| crystal | symmetry | theory | remark | E − E(P21/m) [meV per atom] |
|---|---|---|---|---|
| BaBi2 | C2/m | LDA | doubtful: it includes the strain energy of another functional's geometry | 66.54 |